dissociation of adsorbed H2O into OH* and H* on Ru(0001) carrying 0.6 p-cymene per nm², 1.59 nm² cell, cymene: p-cymene / optB88-vdW//rev-vdW-DF2 (remark: the same calculation in rev-vdW-DF2 missed its lab check on clean surfaces' barriers) / activation barrier relative to the adsorbed reactant 0.65 eV / reverse barrier referenced to the products adsorbed separately 1.11 eV
the reaction AlH2(Me-amd)* → AlH2* + Me-amd* on Al-terminated NiAl(100), Me-amd: N,N'-dimethylacetamidinate / RPBE//rev-vdW-DF2 (remark: the barrier may be far too high, as the path may not begin at the reactant's lowest pose) / activation barrier relative to the adsorbed reactant 0.57 eV / transition-state energy relative to the gas-phase reactant -1.44 eV
dissociation of adsorbed HCHO into adsorbed HCO and H on Cl-precovered Ir(111) (7.8 Cl atoms per nm²), 1.03 nm² cell / RPBE//rev-vdW-DF2 (remark: the layer rearranges into a higher form than its reference, and a lower one may exist; an adsorbed state may be short-lived; the search may have missed a lower arrangement of the layer; the reactant is unbound in this method, so this means little) / activation barrier relative to the adsorbed reactant 0.43 eV
H elimination from adsorbed cyclo[CH2CH2CH2CHCH] to cyclo[CH2CH2CHCHCH]* and H* on the NiSi(010) surface terminated by both Ni and Si (axes b < a < c) / rev-vdW-DF2 (remark: this method missed its lab check; the saddle has no imaginary mode on a rigid slab; the barrier may be too low, as DFT didn't follow the whole path) / activation barrier relative to the adsorbed reactant 1.16 eV / transition-state energy relative to the gas-phase reactant -0.78 eV